[r2SCAN+rVV10] O adatom on a freestanding 2H-WS2 monolayer (remark: not checked against measurements): binding energy of the free neutral atom to the sheet (positive if bound) = 3.26 eV